Simulation summary

r2SCAN gives Sn4AlPt3La2 (P-4m2) an occupation n_3p per Al atom of 2.1, an E_F-referenced center of mass of the occupied Al 3p partial DOS of -4.05 eV, an occupation n_5s per Sn atom of 1.3, an E_F-referenced center of mass of the occupied Sn 5s partial DOS of -8.11 eV, an occupation n_5p per Sn atom of 2.7 and an E_F-referenced center of mass of the occupied Sn 5p partial DOS of -3.52 eV.
r2SCAN gives AlCuSrSe3 (P21/m) an elastic modulus c44 of 34.7 GPa, an elastic modulus c55 of 34.0 GPa, an elastic modulus c66 of 33.0 GPa, an elastic modulus c15 of -4.7 GPa, an elastic modulus c25 of 2.2 GPa and an elastic modulus c35 of 8.3 GPa.